With r²SCAN+rVV10, we obtain for monoclinic Ge2BiSb3Se8 [#6] (remark: doubtful: the gap is so narrow that the bands may be inverted) a directional harmonic mean hole mass ⟨1/mh*⟩⁻¹ of 0.218 mₑ.

With HISS, we obtain for the (110) face of orthorhombic NiHf2C [#63] (9.8 Å film) a N(E) within ~0.2 eV of EF of 0.350 states/eV per atom.

Calculations on monoclinic Ti8Si2CN3 [#8] with DFT-r2SCAN yield an average volume per atom of 12 Å³/atom.

Calculations on Pb substituting for Ta in Ta4N5 [I4/m] (1 in 16) with BEEF-vdW yield a N(E) within ~0.4 eV of EF of 0.210 states/eV per atom.

With DFT-r2SCAN, we obtain for cubic RhFeNb6 [#200] an a-axis lattice constant of 5.103 Å.

Calculations on tetragonal Cr5V3 [#123] with DFT-r2SCAN yield an average volume per atom of 12 Å³/atom.

Calculations on the (100) surface of HfCoGe [Pnma] (6.4 Å film) with DFT-r2SCAN yield a surface energy γ of 2.3 J/m^2.

Calculations on a (0001)-oriented film of NiLi2O2 (about 10 Å thick, with Cu for the outermost Li) with DFT-HSE06 (remark: doubtful) yield a calculated electronic band gap of 0.8 eV.

With DFT-PBEsol, we obtain for orthorhombic TiAg3CuTe4 [#23] a calculated electronic band gap of 1.0 eV.

Calculations on rhombohedral Bi3Ir4AsS4 [#146] with mBJ yield a directional harmonic mean hole mass ⟨1/mh*⟩⁻¹ of 0.472 mₑ.

Calculations on a Ta-on-Hf substitution in tetragonal strontium hafnate [#140] (12.5% Ta) with AM05 (remark: doubtful) yield a total magnetization of the cell of 0.259 Bohr magnetons and a highest spin moment of any atom of 0.102 Bohr magnetons.

With DFT-r2SCAN, we obtain for a neutral Si vacancy (next to 2 Ge and 2 Si) in tetragonal ordered Ge0.4Si0.6 [#80] (40-atom cell) a mean radial shift ⟨Δr⟩ of the defect's first neighbours (negative if inward) of -0.283 Å and a largest displacement magnitude among host-lattice atoms of 0.441 Å.

With HISS, we obtain for monoclinic PuK2Cl6 [#12] a calculated electronic band gap of 4.1 eV.

Calculations on the (110) face of tetragonal ordered Sr0.5Ca0.5Ag [#123] (8.0 Å film) with DFT-HSE06 yield a calculated electronic band gap of 0.0 eV.

Calculations on the (010) face of monoclinic Hg2MgSeTe2 [#8] (9.0 Å film) with DFT-r2SCAN yield a calculated electronic band gap of 1.5 eV.

With HSE12+SOC, we obtain for the (100) face of tetragonal AgTiZr [#107] (9.3 Å film) a vacuum work function of 3.3 eV.

Calculations on the (10-10) face of trigonal Zn3ZrY2 [#164] (8.4 Å film) with r²SCAN+SOC yield a N(E) within ~0.2 eV of EF of 1.008 states/eV per atom.

Calculations on the (101) face of tetragonal ZnAl2Se4 (zinc aluminum selenide) [#121] (9.7 Å film) with vdW-DF2 yield a calculated electronic band gap of 1.9 eV. Experiment gives bulk ZnAl2Se4 (I-4) a band gap of 3.68 eV (single crystal, 10 K, direct, from A exciton series limit, E||c, excitonic reflection spectra).

With DFT-PBEsol, we obtain for the (001) face of monoclinic GaNbO4 (gallium niobate) [#13] (7.4 Å film) a CBM depth below vacuum of 4.2 eV.

Calculations on orthorhombic Cu3PtLa4 [#25] with vdW-DF2 yield a calculated electronic band gap of 0.0 eV.

With MVS, we obtain for In substituting for V (site 2 of 2) in WV2IrO8 [Imm2] (1 in 6) a N(E) within ~0.4 eV of EF of 0.272 states/eV per atom, a spin polarization near the Fermi level of 94.02 %, a total magnetization of the cell of 7.012 Bohr magnetons and a highest spin moment of any atom of 1.625 Bohr magnetons.

With PBEsol+DMFT, we obtain for Ti4GeN2O [Amm2] a largest long-lived d-shell local moment in the paramagnetic state of 0.106 Bohr magnetons, a largest instantaneous d-electron local moment of 1.541 Bohr magnetons and a quasiparticle mass enhancement 1/Z of 1.217.

With TM, we obtain for the (110) surface of SrPtAs [I41md] (13.6 Å film) a vacuum work function of 3.5 eV.

With MACE-MPA-0 (machine-learned potential), we obtain for tetragonal Ag4Pd5Pt [#123] a C44 of 63.87 GPa, a VRH Poisson's ratio of 0.342, an aggregate compressional wave velocity VP of 3.900 km s⁻¹, a transverse elastic wave velocity in the polycrystal of 1.911 km s⁻¹ and a Debye temperature from elastic wave velocities of 251.5 K.

Calculations on a neutral N vacancy (site 1 of 4) in Y6ScAlN8 [P2/m] (32-atom cell, from the pure elements) with DFT-PBEsol yield a defect formation enthalpy ΔHf of 2.8 eV.

Calculations on the (110) surface of LiZrPtGa [F-43m] (6.7 Å film) with DFT-PBEsol yield a surface energy γ of 1.8 J/m^2.

With DFT-r2SCAN, we obtain for the (100) surface of Ba2InO3F [P4/nmm] (4.2 Å film) a CBM depth below vacuum of 2.3 eV.

With PET-OMat-S (machine-learned potential), we obtain for tetragonal Cu8Si [#139] a bulk modulus B of 144 GPa.

With vdW-DF2, we obtain for the (11-20) face of trigonal PtLaSbO6 [#149] (7.9 Å film) (remark: doubtful: it includes the strain energy of another functional's geometry) a surface energy γ of 1.4 J/m^2.

With mBEEF, we obtain for the (010) face of orthorhombic ZnCaBaAs2 [#36] (8.5 Å film) a CBM depth below vacuum of 1.7 eV.

Calculations on the (010) face of trigonal NiCa2C2 [#164] (4.4 Å film) with DFT-PBEsol yield a vacuum work function of 3.0 eV.

Calculations on the (11-20) face of hexagonal PdYAs [#186] (8.6 Å film) with DFT-PBEsol yield a VBM depth below vacuum of 3.9 eV.